Q: What does PET-OMat-S (machine-learned potential) give for Be8CoIrAl2 in P-4m2 (1/1 SL)?
A: The bulk modulus is 170 GPa.

Q: What does PET-MAD-S 1.6 (machine-learned potential) give for Au2In2Sb in P-3m1?
A: The bulk modulus is 67 GPa.

Task: estimate the PBEsol result for CdZn2SeTe2 in C222.
Answer: bulk modulus 56 GPa

Task: estimate the PET-OMat-S (machine-learned potential) result for CsRbCd2SbBi in Pma2 (2/2 SL).
Answer: bulk modulus 16 GPa

Q: What does PET-OMAD-S (machine-learned potential) give for ordered GaP0.5Sb0.25As0.25 in Pm (2/2 SL)?
A: The bulk modulus is 66 GPa.

Task: estimate the MACE-MPA-0+D3(BJ) (machine-learned potential) result for SrCaO2 in P-3m1 (3 + 3 superlattice).
Answer: bulk modulus 100 GPa

Q: What does PBEsol give for Gd2VAsO8 in Pmma (2/2 SL)?
A: The bulk modulus is 132 GPa.

Task: estimate the PET-OMat-S (machine-learned potential) result for OsRuN4 in Pmn2_1 (2/2 SL).
Answer: bulk modulus 311 GPa